DFT results

Crystal & Symmetry & Theory & Result \\
\hline
ordered TiS$_{1.5}$Te$_{0.5}$ & P3m1 & r²SCAN+rVV10 & ρ$_{calc}$ 4.166 g/cm³; average distance from each atom to its closest neighbor 2.476 Å; lattice parameter along the a axis 3.490 Å; unit-cell parameter c 12.08 Å; mean first-shell distance at the Ti site 2.420 Å \\
cadmium lead arsenide CdPbAs$_{2}$ & P$\bar{4}$m2 & r2SCAN & ρ$_{calc}$ 6.490 g/cm³; average distance from each atom to its closest neighbor 2.669 Å; lattice parameter along the a axis 4.404 Å; unit-cell parameter c 6.192 Å; average of the 4 shortest interatomic distances from the Pb site 2.740 Å \\